Computed values

(110) Heusler TiFe2Al surface, film 4.1 angstroms in thickness by r2SCAN (remark: doubtful) → work function 4.16 eV